DFT results

When an O atom (bonded to 2 In, 1 Ga and 1 Zn; to 1 In, 1 Ga and 2 Zn without the defect; 2.63 Å from the defect) at interstitial H (charge -1; as a hydroxyl; nearest metals Zn at 2.4 Å, In at 2.7 Å, In at 2.8 Å, Zn at 2.9 Å and In at 2.9 Å) in a-InGaZnO4 at a low density of 4.75 g/cm³ is calculated with DFT-r2SCAN (remark: such values missed their lab check; a learned potential made the glass; metals trap two of the electrons, and in HSE06 such forms are almost never as stable as charge +1; includes a lasting rearrangement of the glass), the oxygen-17 quadrupolar coupling C_Q is 2.09 MHz and the η_Q is 0.47.